Computed values

Cd<sub>2</sub>ZnSnF<sub>8</sub> (Cmmm, orthorhombic) / r2SCAN shifted to the HSE06 gap / refractive index at long wavelengths: 1.68 / electronic permittivity: 2.82 / refractive index at 589 nm: 1.72 / birefringence at long wavelengths: 0.021 / birefringence at 589 nm: 0.012 / Abbe number: 20
Ni<sub>2</sub>Sb<sub>3</sub>Te (Pm, monoclinic) / DFT (r2SCAN) / interband ε2 (3 eV): 18 / interband ε2 (5 eV): 6.8
TlTiVO6 (P42nm) / DFT (r2SCAN) / hole mass (in the ab plane): 1.8 m_e / hole mass (along c): 2.5 m_e
Mg3IrBi (Pmma) / DFT (r2SCAN) / mean Bader basin volume (Mg): 7.4 Å³ / mean Bader basin volume (Ir): 42.2 Å³ / mean Bader basin volume (Bi): 44.1 Å³